## the gas-phase ion-pair formation e⁻ + Hnacnac → CH3NC(CH3)CHC(CH3)NH⁺ (rearranged) + CH3⁻ + e⁻, parent molecule: N,N'-dimethyl-2,4-pentanediimine (enamine)
B2GP-PLYP-D3(BJ)//ωB97X-D3(BJ) results
remark: not checked against measurements
thermochemical threshold Eth(0 K): 7.80 eV

## gaseous GaCp, name: (cyclopentadienyl)gallium
binary-encounter-Bethe (BEB) theory on Hartree-Fock orbitals with an ωB97M-V threshold results
remark: not checked against measurements
total electron-impact ionization cross section at 10 eV: 0.679 Å²
total electron-impact ionization cross section at 12 eV: 1.89 Å²
total electron-impact ionization cross section at 15 eV: 3.45 Å²
total electron-impact ionization cross section at 20 eV: 6.30 Å²
total electron-impact ionization cross section at 30 eV: 10.4 Å²
total electron-impact ionization cross section at 50 eV: 13.6 Å²

## 4H-SiC [P63mc], B on C's site next to B on C's site, in its lowest form at each charge
r2SCAN meta-GGA results
remark: not checked against measurements
lowest principal value of the force dipole tensor at defect charge q = +1, Fermi level at the top of the valence band (positive when it dilates the crystal): 0.1 eV
P2 (principal elastic dipole components ordered P1 ≤ P2 ≤ P3, positive = expansive), q = +1, EF = E_VBM: 16.6 eV
highest elastic dipole principal value for the defect with charge +1, Fermi level at the top of the valence band (expansion positive): 21.3 eV

## the gas-phase dissociation H2NCH2CH2NH2 → NH2CH2CH2 + NH2, parent molecule: ethylenediamine
ωB97M-V//ωB97X-D3(BJ) results
remark: not checked against measurements
bond dissociation energy D_0: 3.67 eV

## beta-Si₃N₄, defect pair of a N vacancy and an O atom occupying a N lattice site, charge -1, spin 1/2, on the N site with 3 Si at a mean 1.73 Å and the N site with 3 Si at a mean 1.74 Å, about Cs symmetry, nucleus: N with 3 Si at 1.72 to 1.74 Å, 3.77 Å from the atom with the most spin, mean of 2 alike
HSE06 hybrid DFT results
¹⁴N principal hyperfine coupling constant (smallest in magnitude): 1.58 MHz
¹⁴N A-tensor eigenvalue of intermediate magnitude: 1.59 MHz
A(¹⁴N) principal value (largest in magnitude): 3.24 MHz
core polarisation term of the ¹⁴N isotropic HFCC: -0.43 MHz

## H* + Mo(OH)Cl₄* → H₂O* + MoCl₄* on Si-terminated tetragonal MoSi₂(112)
RPBE//rev-vdW-DF2 results
remark: this method puts whole depositions too far uphill
surface reaction energy ΔE, each adsorbate in its own cell: 0.97 eV

## dissociative attachment of a free electron to AlCl₂(NCO) (gas phase, products AlCl(NCO)⁻ and Cl)
CCSD(T)//ωB97X-D3(BJ) results
remark: not checked against measurements
thermochemical threshold Eth(0 K): 2.62 eV

## pristine Mo(110), reaction Ru(EtCp)2 → Ru(EtCp)* + EtCp* (Ru(EtCp)2 = bis(ethylcyclopentadienyl)ruthenium), 1.12 nm² of surface per supercell
rev-vdW-DF2//r²SCAN+rVV10 results
remark: r2SCAN+rVV10 missed its lab check on barriers; a higher saddle may lie on the way; crowded by its periodic images
transition-state energy relative to the separated reactants: -2.16 eV